First-principles data

Ga4In2N2Sb3As (space group P1) / PET-OMAD-S (machine-learned potential) / shear sound speed (polycrystalline) 2.363 km/s / Debye temperature (elastic) 278.9 K
tetragonal YZrSn (space group P4/nmm), lattice fixed to that of YZrBi / OFR2 / density of states N(E) averaged over approximately E_F ± 0.2 eV 0.756 states/eV per atom
triclinic PbCd5Te2S4 (space group P1) / SOGGA / E_mix (ref. PbCd5S6 and PbCd5Te6, both R3) 1.310 meV/atom
rhombohedral Sc2SnSe (space group R-3m) / PBEsol / basal-plane ρλ 15.62 10⁻¹⁶ Ω m² / ρ_0λ along c 24.93 10⁻¹⁶ Ω m²